Computed values

## Li$_{2}$SrPbBr$_{6}$ (R3)
r2SCAN+rVV10 results
electron mass (in the ab plane): 0.98 m_e
electron mass (along c): 0.86 m_e

## CuFe$_{2}$Ti$_{3}$(PO$_{4}$)$_{6}$ (P1)
r2SCAN+U results
electron mass (at 11° from [011]): 14 m_e
electron mass (at 15° from [110]): 33 m_e